Task: estimate the r2SCAN+rVV10 result for the Si2N2O(010) (sinoite type)–Os(0001) interface.
Answer: spacing 1.87 Å

Task: estimate the r2SCAN+rVV10 result for the SnO2(110) (rutile type)–Pd(001) interface.
Answer: spacing 1.53 Å

Task: estimate the r2SCAN+rVV10 result for the ZrO2(001) (baddeleyite structure)–AgMg(110) interface.
Answer: spacing 1.69 Å

Task: estimate the r2SCAN+rVV10 result for the WB(110) (α-MoB type)–Rh(111) interface.
Answer: spacing 1.68 Å

Task: estimate the r2SCAN+rVV10 result for the C(001) (diamond structure)–La(001) interface.
Answer: spacing 1.80 Å

Task: estimate the r2SCAN+rVV10 result for the LaGaO3(120) (orthorhombic perovskite type)–Pb(111) interface.
Answer: spacing 2.06 Å

Q: What does r2SCAN+rVV10 give for the Mg-terminated KMgF3(001) (cubic perovskite type)–Rh(001) interface?
A: The spacing is 2.51 Å.

Task: estimate the r2SCAN+rVV10 result for Sc(0001) on Ga2O3(100) (β-gallia structure).
Answer: spacing 1.82 Å

Q: What does r2SCAN+rVV10 give for the BaO-terminated BaZrO3(001) (cubic perovskite type)–Ni(111) interface?
A: The spacing is 2.38 Å.

Task: estimate the r2SCAN+rVV10 result for Pt(001) on Zr-ended CaZrO3(010) (orthorhombic perovskite structure).
Answer: spacing 2.07 Å

Task: estimate the r2SCAN+rVV10 result for the Si-terminated CoSi(111) (FeSi type)–Rh(111) interface.
Answer: spacing 1.39 Å

Q: What does r2SCAN+rVV10 give for Mo(110) on LaAlO3(10−10) (rhombohedral perovskite structure)?
A: The spacing is 1.51 Å.

Task: estimate the r2SCAN+rVV10 result for Ir(111) on Si3N4(10−10) (α-silicon nitride structure).
Answer: spacing 1.97 Å

Task: estimate the r2SCAN+rVV10 result for the PdCoO2(01−12) (delafossite type)–Re(0001) interface.
Answer: spacing 1.80 Å

Q: What does r2SCAN+rVV10 give for the W2C(111) (ζ-Fe2N type)–Ru(0001) interface?
A: The spacing is 1.60 Å.

Q: What does r2SCAN+rVV10 give for the Y2SiO5(001) (X2 oxyorthosilicate type)–Pb(001) interface?
A: The spacing is 2.55 Å.